First-principles data

Task: estimate the r²SCAN+rVV10 with HSE06 band edges result for the ScAs(100)/BaCu4S3(010) interface (remark: this method failed a lab check: a barrier's change between two metals on one substrate).
Answer: n-type SBH 0.0800 eV and p-type SBH 0.786 eV

Q: What does r²SCAN+rVV10 give for the Zn2SnO4(001) [spinel (100)]/KBr(110) interface?
A: The work of separation W_sep is 0.520 J/m², the d_min (film–substrate) is 2.54 Å and the interfacial dipole energy is 0.542 eV.